DFT results

| formula | symmetry | method | remark | magnetization M [Bohr magnetons per atom] |
|---|---|---|---|---|
| gamma-MnS | P63mc | HSE06 | not the ground state | 2.50 |